When AcAgTeSe (space group R-3m) is calculated with r2SCAN + spin-orbit coupling, the valence spin splitting is 0.00 meV, the valence spin splitting coefficient α is 0.00 eV Å, the conduction spin splitting is 0.00 meV and the conduction spin splitting coefficient α is 0.00 eV Å.